Within HSE06, NaSr2AcF8 [Pmmm] is found to have a calculated minimum vertical gap between the valence and conduction bands of 7.88 eV, a calculated band gap including spin-orbit coupling of 7.86 eV and a calculated minimum vertical band gap in the presence of SOC of 7.89 eV.
calcite-type cobaltous carbonate was studied in HSE06, where its calculated minimum vertical gap between the valence and conduction bands equals 4.73 eV.
Ca2YbNbO6 [Pc] was studied in r²SCAN, where its calculated minimum vertical gap between the valence and conduction bands equals 0.99 eV and its calculated band gap including spin-orbit coupling equals 0.75 eV.
Within HSE06, CePH [P63/mmc] is found to have a calculated minimum vertical gap between the valence and conduction bands of 0.85 eV and a calculated band gap including spin-orbit coupling of 0.84 eV.
Within HSE06, LiPt(SO4)2 [C2/m] is found to have a calculated minimum vertical gap between the valence and conduction bands of 2.63 eV.
AgAlGeS4 [I-4] was studied in GW (G0W0@r2SCAN), where its calculated minimum vertical gap between the valence and conduction bands equals 3.97 eV, its Z factor at the valence band edge equals 0.77, its Z(CBM) equals 0.80, its calculated band gap including spin-orbit coupling equals 3.67 eV and its calculated minimum vertical band gap in the presence of SOC equals 3.96 eV.
NaAg5F8 [C2] was studied in HSE06, where its calculated minimum vertical gap between the valence and conduction bands equals 1.69 eV.
Ca4O3F2 [C2/m] was studied in r²SCAN, where its calculated minimum vertical gap between the valence and conduction bands equals 4.68 eV.
Within HSE06, gamma-palladous chloride is found to have a calculated minimum vertical gap between the valence and conduction bands of 2.46 eV and a calculated band gap including spin-orbit coupling of 2.08 eV.
Na2DyWO4(PO4) [Ibca] was studied in HSE06 (remark: 4f levels left out), where its calculated minimum vertical gap between the valence and conduction bands equals 6.48 eV, its calculated band gap including spin-orbit coupling equals 6.42 eV and its calculated minimum vertical band gap in the presence of SOC equals 6.43 eV.
Within HSE06, K2Mg3Cl8 [C2/m] is found to have a calculated minimum vertical gap between the valence and conduction bands of 6.56 eV and a calculated band gap including spin-orbit coupling of 6.47 eV.
Within HSE06, Sr6HfO8 [Fm-3m] is found to have a calculated minimum vertical gap between the valence and conduction bands of 5.12 eV, a calculated band gap including spin-orbit coupling of 5.08 eV and a calculated minimum vertical band gap in the presence of SOC of 5.08 eV.